Calculated properties

When CH₃C(C)CH(a) → CH₃C(C)C(a) + H(a) on the Rh(111) facet is calculated with RPBE//rev-vdW-DF2 (remark: not checked against measurements), the reaction energy (each species adsorbed separately) is 0.26 eV.